r2SCAN run on Ho2Zn(SO4)2(TeO3)2 (P-1) finished: C24 = 0.3 GPa, C25 = -9.2 GPa, C26 = -2.7 GPa, C34 = 8.1 GPa, C35 = -0.8 GPa, C36 = 11.4 GPa
r2SCAN run on MnFeGe (Pmmn) finished: C44 = 52.5 GPa, C55 = 61.5 GPa, C66 = 89.1 GPa
r2SCAN run on Sc2SbSe (P4/mmm) finished: C11 = 134 GPa, C12 = 69.7 GPa, C13 = 25.8 GPa, C33 = 182 GPa, C44 = 34.7 GPa, C66 = 77.3 GPa
r2SCAN run on Rh2CrSn (I4/mmm) finished: C11 = 281 GPa, C12 = 113 GPa, C13 = 158 GPa, C33 = 279 GPa, C44 = 116 GPa, C66 = 119 GPa
r2SCAN run on MgGe2 (R-3m) finished: C11 = 116 GPa, C12 = 29.8 GPa, C13 = 36.0 GPa, C33 = 98.0 GPa, C44 = 23.7 GPa, C14 = -1.8 GPa
r2SCAN run on YTa2Ru3 (P4/mmm) finished: C11 = 365 GPa, C12 = 99.8 GPa, C13 = 106 GPa, C33 = 322 GPa, C44 = 63.2 GPa, C66 = 80.1 GPa
r2SCAN run on Ti4NiC2 (Cmcm) finished: C11 = 374 GPa, C12 = 140 GPa, C13 = 96.3 GPa, C22 = 329 GPa, C23 = 124 GPa, C33 = 338 GPa
r2SCAN run on Ca6ZnGa (I4/mmm) finished: C11 = 46.2 GPa, C12 = 13.4 GPa, C13 = 16.8 GPa, C33 = 37.5 GPa, C44 = 20.4 GPa, C66 = 23.8 GPa
r2SCAN run on CaTiIr2Si (I-4m2) finished: C11 = 169 GPa, C12 = 127 GPa, C13 = 128 GPa, C33 = 228 GPa, C44 = 37.7 GPa, C66 = 65.3 GPa
r2SCAN run on Ba2Ag2TeSF2 (P4mm) finished: C11 = 96.1 GPa, C12 = 26.3 GPa, C13 = 40.9 GPa, C33 = 60.2 GPa, C44 = 28.7 GPa, C66 = 17.9 GPa
r2SCAN run on Zr2FeH5 (P4/ncc) finished: C11 = 235 GPa, C12 = 79.6 GPa, C13 = 90.6 GPa, C33 = 248 GPa, C44 = 82.8 GPa, C66 = 69.9 GPa
r2SCAN run on Sc3HfAl8 (R3m) finished: C11 = 219 GPa, C12 = 43.2 GPa, C13 = 48.0 GPa, C33 = 212 GPa, C44 = 91.0 GPa, C14 = 5.5 GPa